hybrid DFT (HSE06) predicts that MgCd3S3Se (space group No. 156) (P = 3 GPa) has a lattice constant a of 4.110 Å, a lattice constant c of 13.37 Å, a density of 4.556 g/cm³, a mean distance to the nearest neighbour of 2.500 Å, a shortest distance from Mg to its first shell of neighbours of 2.458 Å and a longest distance from Mg to its first shell of neighbours of 2.540 Å. TASK predicts that MgGaAsO (space group No. 29) has a calculated band gap of 2.41 eV. hybrid DFT (HSE06) predicts that Ta2CuRuNi2Ga2 (space group No. 21) has a formation energy of -0.33 eV per atom. r2SCAN+SOC predicts that LuAu2In (space group Fm-3m) has a formation energy of -0.74 eV per atom. WC gives Rb2LuGaBr6 (space group R-3) a lowest optical phonon at the zone centre (negative if imaginary) of 15.93 cm⁻¹. r2SCAN+SOC predicts that the Ti-Ru-Ir-Al compound Ti2Ru3IrAl2 (space group No. 119) has a density of states within about 0.2 eV of the Fermi level of 0.480 states/eV per atom. hybrid DFT (HSE06) predicts that Lu2TiNbGe2 (space group P-4m2) has a formation energy of -0.77 eV per atom. DFT (PBEsol) gives the V-Ni compound VNi2 (space group No. 63) a Poisson's ratio (Hill average) of 0.328, a longitudinal speed of sound in a polycrystal of 6.475 km/s, a transverse speed of sound in a polycrystal of 3.279 km/s and an elastic Debye temperature of 490.8 K. DFT (PBEsol) gives the strontium zinc germanide Sr2ZnGe3 (space group No. 8) a lowest optical phonon at the zone centre (negative if imaginary) of 69.79 cm⁻¹. DFT (LDA) gives LiCu6Ge (space group P-6m2) a volume of 11.4 Å³ per atom. DFT (PBEsol) predicts that MgTiF6 (space group C2/m) has a mean electronic relative permittivity of 2.236 and a long-wavelength refractive index (mean over directions) of 1.496. DFT (r2SCAN) gives the hafnium tin platinum sulfide HfSn2PtS8 (space group No. 12) (-1.5% equibiaxial strain in (100)) a lowest optical phonon at the zone centre (negative if imaginary) of -42.32 cm⁻¹. DFT (r2SCAN) gives Ta2O5 (space group C2/m) (+2% biaxial strain in the (100) plane, other dimensions held) a static dielectric constant of 17.0. In the lab, unstrained Ta2O5 (phase not stated) shows a static permittivity of 24 (approximate value). HSE06+BSE predicts that RbInF2Cl2 (space group No. 123) (in the CsInF2Cl2 lattice) has a binding energy of the lowest direct exciton of 1.035 eV, an energy of the lowest bright exciton of 3.936 eV, a reflectance at 589 nm of 7.208 % and a refractive index at 589 nm of 1.734. hybrid DFT (HSE06) predicts that the Zr-Zn compound Zr2Zn (space group No. 139) has a density of states within about 0.2 eV of the Fermi level of 0.663 states/eV per atom and a mean Fermi velocity of 4.214 10⁵ m/s. DFT (PBEsol) predicts that the calcium ruthenium phosphide CaRuP (space group No. 129) has a volume of 18.3 Å³ per atom. DFT (r2SCAN) gives Rb2VCl3F (space group No. 71) ([001] axis strained uniaxially by +0.8%) (remark: not the ground state) a lowest optical phonon at the zone centre (negative if imaginary) of 47.70 cm⁻¹. rVV10 gives VTaCSe2 (space group P3m1) a density of states within about 0.2 eV of the Fermi level of 0.245 states/eV per atom, a shear modulus (Hill average) of 42.85 GPa, a Young's modulus (Hill average) of 106.4 GPa, an elastic constant C11 of 234.0 GPa, an elastic constant C12 of 51.00 GPa and an elastic constant C13 of 20.86 GPa. DFT (r2SCAN) predicts that Mg2Rh3In (space group Cmmm) has a formation energy of -0.55 eV per atom. HISS gives C15 TaV2 (space group Fd-3m) (remark: without LO-TO splitting) a highest zone-center phonon of 295 cm⁻¹. DFT (r2SCAN) predicts that the Ca-Sc-Au compound CaSc2Au3 (space group No. 123) has a formation energy of -0.86 eV per atom. WC gives the barium titanium arsenide BaTiAs2 (space group No. 194) a density of states within about 0.2 eV of the Fermi level of 0.290 states/eV per atom. hybrid DFT (HSE06) gives Sn3GeO8 (space group No. 115) (-2% equibiaxial strain in (110)) a calculated band gap of 3.00 eV. DFT (PBEsol) gives Ba2LuAuO6 (space group Fm-3m) a bulk modulus of 148 GPa.